Formula  System  Functional  Remark  Result
N dangling bond bonded to two Si, close to the interface of Si$_4$O$_5$N$_2$ on (001) Si  4.6 Å into the amorphous Si4O5N2 from interface 2, total charge 0, reaction: N-H + H′2 → N-H′ + HH′  r2SCAN+rVV10  one path at one site in one model; not checked against measurements  back-reaction barrier, E$_b$,rev 3.06 eV
V_O near the interfaces of a HfO$_2$/SiO$_2$ bilayer on Si(001)  2.6 Å into the amorphous SiO2 from interface 1, the upper (001) face of Si against SiO2, total charge 0, reaction: among the atoms of Si-Si + HF, a step that breaks F-H and forms Hf-O, O-Hf, Si-H and Si-F  r2SCAN meta-GGA  one path at one site in one model; a more direct path may be much lower; not checked against measurements  back-reaction barrier, E$_b$,rev 4.45 eV
O dangling bond (backed by one Si) near the interface of SiO2 on Si0.75Ge0.25(001) strained to Si  5.3 Å into the amorphous SiO2 from interface 1, total charge 0, reaction: O-H + H′2 → O-H′ + HH′  r2SCAN meta-GGA  one path at one site in one model; the products have a lower arrangement; the same calculation in HSE06 missed its lab check  back-reaction barrier, E$_b$,rev 2.81 eV
Si(111), with one Cl on each top Si atom  etch step F(g) → F (on its neighbour Si), with the surface's Si-Si parted (the first reaction of F• near the Si-Si back bond of (*Si)2SiCl2; once the site has reacted with 1 Cl2), 1.15 nm² cell  HSE06-D3(BJ)//r2SCAN+rVV10  this method missed its lab check on barriers; a barrierless path may exist; an adsorbed atom starts beneath the surface; another bond may react more easily; includes the strain of a crowded layer; its electronic state is in doubt; semilocal DFT tends to lower or remove radicals' barriers; the etchant has already bound at the start; the saddle covers only part of the step; the saddle may be that of another motion  transition-state energy relative to the final state, E$_{TS}$ − E$_{FS}$ 1.16 eV
a-SiO$_2$ with 4.1 OH/nm²  etch step (*O)SiF3 + HF(g) → *OH + SiF4(g) (HF breaking the last Si-O back bond, with a neighbouring group of the surface as the proton's relay; once the site has reacted with 1 HF), reactant-state bonds at one Si centre: r(Si–F) = 1.56/1.57/1.57 Å, r(Si–O) = 1.59 Å, cell area = 1.45 nm²  ωB97M-V//r2SCAN+rVV10 with a CCSD(T) cluster correction  r2SCAN+rVV10 missed its lab check on barriers; a higher saddle may lie on the way; a lower path may exist; one patch of a glass that a learned potential made; one site of one small amorphous model; the saddle covers only a later part of the step; the saddle covers only part of the step; the surface is metastable, as it has a lower form  reverse activation barrier relative to the adsorbed products 2.23 eV
4H-polytype SiC, (000$\bar{1}$) surface with bilayer steps, remaining dangling bonds terminated by H  reaction Si2H6(g) → SiH3* + SiH3* (dissociative adsorption; SiH3 goes to the C atom and SiH3 to the Si atom) at an atom of a step's edge and a top atom bonded to it (bare Si and bare C), 2.62 nm² slab cell  ωB97M-V//r2SCAN+rVV10  r2SCAN+rVV10 missed its lab check on barriers; other bonds change too; the product isn't quite the equation's  reverse barrier height E$_b$,rev 1.18 eV
fluorinated m-HfO$_2$($\bar{1}$11) with 18.3 F/nm²  etch step *HfF5 + *O + HF(g) + HF(g) → *HfF5-F + *O-H + HF(g) (HF splitting its H-F bond over HfF5 and O, with a second HF as the proton's relay), lateral cell area of 1.31 nm²  r2SCAN+rVV10  not checked against measurements; other bonds change too; the barrier may be largely the molecule's release from another site; the product isn't quite the equation's; the surface is metastable, as it has a lower form  reverse reaction barrier with an intermediate as the initial state 0.52 eV
normally bonded O atom near the interface of amorphous Al$_2$O$_3$ on bixbyite In$_2$O$_3$(001)  3.1 Å into the amorphous Al2O3 from interface 2, total charge +1, reaction: O-H → H on another O, sought towards the channel's middle  HISS  one path at one site in one model; may include a change elsewhere in the stack; the products have a lower arrangement; not checked against measurements  back-reaction barrier, E$_b$,rev 0.71 eV; reaction energy, ΔE 0.02 eV
Si$_{0.5}$Ge$_{0.5}$(100)(2×1) with one Cl per dimer atom  etch step (*Si)SiCl3 + H(g) → *Si• + SiHCl3(g) (H• breaking the last Si-Si back bond; once the site has reacted with 2 Cl2), lateral cell area of 1.22 nm²  r2SCAN+rVV10  this method missed its lab check on barriers; includes the strain of a crowded layer; one random arrangement of the alloy; other bonds change too; semilocal DFT tends to lower or remove radicals' barriers; the saddle covers only part of the step  reverse activation barrier relative to the adsorbed products 4.05 eV
β-Si$_3$N$_4$(0001) bearing 6.0 NH$_2$ groups and 6.0 NH groups per nm²  reaction N-AlMe2* + NH3 + NH3 → N-AlMe(NH2)* + CH4 + NH3 (co-reactant's ligand exchange; following N-H* + AlMe3 → N-AlMe2* + CH4; the grafted Al is bonded to one N and two NH2 of the surface), 1.50 nm² slab cell  RPBE//r2SCAN+rVV10  r2SCAN+rVV10 missed its lab check on barriers; other bonds change too  E$_a$,rev (from adsorbed products) 2.06 eV
regular silicon–oxygen bond near the interface of amorphous SiO$_2$ deposited on amorphous InGaZnO$_4$ (model 2)  2.1 Å into the amorphous SiO2 from interface 1, total charge 0, reaction: Si-O + a free H atom → Si• + H-O  r2SCAN meta-GGA  one path at one site in one model; an end point may not be fully relaxed; a higher saddle may be missing; more than one step, with one saddle converged; the path dips below its end; not checked against measurements  back-reaction barrier, E$_b$,rev 0.42 eV
intact Ga–O bond near the amorphous HfO$_2$/amorphous InGa$_3$Zn$_2$O$_8$ interface  1.6 Å into the amorphous InGa3Zn2O8 from interface 2, total charge 0, reaction: among the atoms of Ga-O + H2, a step that breaks Ga-O, In-O, In-O, Hf-O, Hf-H and H-H and forms In-H, O-Hf and O-H  HSE06 hybrid DFT  one path at one site in one model; a more direct path may be much lower; the products have a lower arrangement; not checked against measurements  back-reaction barrier, E$_b$,rev 0.24 eV